Calculated properties

Task: estimate the r²SCAN+rVV10 result for FePdS₂ (P6̄m2, #187) (using the VPdS₂ cell parameters).
Answer: magnetic moment 0.62 μB per atom

Task: estimate the r2SCAN result for BaPd2Ga (R-3m) (-1% biaxial strain in the (0001) plane).
Answer: volume 23.4 Å³ per atom